DFT results

* theta-Al2O3 [C2/m], pair made of nitrogen replacing oxygen and a vacancy on the aluminum sublattice, charge -3, spin 1/2, on the Al site with 4 O at a mean 1.77 Å and the O site with 3 Al at a mean 1.83 Å, about Cs symmetry, nucleus: O with 4 Al at 1.78 to 2.06 Å, 2.56 Å from the atom with the most spin: HSE06 ¹⁷O isotropic hyperfine coupling constant -12.4 MHz, anisotropic part b of the ¹⁷O hyperfine interaction (A∥ = a_iso + 2b) -3.39 MHz, quadrupolar coupling constant χ of oxygen-17 -0.99 MHz, EFG asymmetry parameter η 0.23, spin-up minus spin-down electron count in the atom's Voronoi cell 0.019 electrons, s-orbital spin population in the atom's PAW sphere 0.002 electrons
* HfO2 [Pca2_1], scandium replacing hafnium, charge +1, spin 1, about C1 symmetry, nucleus: O with 2 Hf at 2.03 to 2.13 Å and 1 Sc at 2.13 Å, 2.65 Å from the atom with the most spin: r²SCAN on HSE06 geometries (remark: a lower, rearranged state exists; the electron may be partly the host's own; in a test radical the isotropic part was over 25% off the all-electron value) ¹⁷O isotropic hyperfine coupling constant -8.43 MHz, anisotropic part b of the ¹⁷O hyperfine interaction (A∥ = a_iso + 2b) -5.60 MHz
* monoclinic ZrO2 [P2_1/c], tin replacing zirconium, charge -1, spin 1/2, about C1 symmetry, nucleus: O with 2 Zr at 2.01 to 2.12 Å and 1 Sn at 2.07 Å, 2.07 Å from the atom with the most spin: DD-PBE0 on HSE06 geometries (remark: this charge is never the stable one) ¹⁷O isotropic hyperfine coupling constant -62.7 MHz, anisotropic part b of the ¹⁷O hyperfine interaction (A∥ = a_iso + 2b) -9.34 MHz, quadrupolar coupling constant χ of oxygen-17 -2.10 MHz, spin-up minus spin-down electron count in the atom's Voronoi cell 0.062 electrons
* ZrHfO4 [Pc], pair made of scandium replacing hafnium and scandium replacing hafnium, polar orthorhombic phase, Hf and Zr in alternate (001) planes, charge -1, spin 1/2, about C1 symmetry, nucleus: O with 2 Zr at 2.04 to 2.14 Å and 1 Hf at 2.15 Å, 2.77 Å from the atom with the most spin: r²SCAN on HSE06 geometries (remark: this charge is never the stable one; in a test radical the isotropic part was over 25% off the all-electron value) ¹⁷O isotropic hyperfine coupling constant -6.09 MHz, anisotropic part b of the ¹⁷O hyperfine interaction (A∥ = a_iso + 2b) -4.88 MHz
* ZnO, pair made of aluminum replacing zinc and copper replacing zinc, charge +1, spin 1/2, about Cs symmetry, nucleus: O with 4 Zn at 1.97 to 1.98 Å, 4.98 Å from the atom with the most spin: r²SCAN on HSE06 geometries (remark: in a test radical the isotropic part was over 25% off the all-electron value) ¹⁷O isotropic hyperfine coupling constant -1.88 MHz, anisotropic part b of the ¹⁷O hyperfine interaction (A∥ = a_iso + 2b) -1.14 MHz
* alpha-quartz SiO2 [P3221], Pb on Si's site, charge -1, spin 1/2, about C1 symmetry, nucleus: O with 1 Si at 1.59 Å and 1 Pb at 2.18 Å, 2.18 Å from the atom with the most spin: PBEsol on HSE06 geometries ¹⁷O isotropic hyperfine coupling constant -93.6 MHz, anisotropic part b of the ¹⁷O hyperfine interaction (A∥ = a_iso + 2b) -38.2 MHz, quadrupolar coupling constant χ of oxygen-17 4.18 MHz, spin-up minus spin-down electron count in the atom's Voronoi cell 0.240 electrons
* MgO, pair made of lithium replacing magnesium and a vacancy on the magnesium sublattice, charge -1, spin 1, about C2v symmetry, nucleus: O with 6 Mg at 2.09 to 2.15 Å, 2.89 Å from the atom with the most spin, mean of 2 alike: DD-PBE0 on HSE06 geometries ¹⁷O isotropic hyperfine coupling constant -2.50 MHz, anisotropic part b of the ¹⁷O hyperfine interaction (A∥ = a_iso + 2b) -2.89 MHz, quadrupolar coupling constant χ of oxygen-17 -0.75 MHz, spin-up minus spin-down electron count in the atom's Voronoi cell 0.030 electrons
* ZrSiO4 [I41/amd], N on O's site, charge +3, spin 1, about C1 symmetry, nucleus: O with 1 Si at 1.63 Å and 2 Zr at 2.17 to 2.23 Å, 2.95 Å from the atom with the most spin: r²SCAN on HSE06 geometries (remark: this charge is never the stable one; a lower, rearranged state exists; in a test radical the isotropic part was over 25% off the all-electron value) ¹⁷O isotropic hyperfine coupling constant -2.42 MHz, anisotropic part b of the ¹⁷O hyperfine interaction (A∥ = a_iso + 2b) -1.59 MHz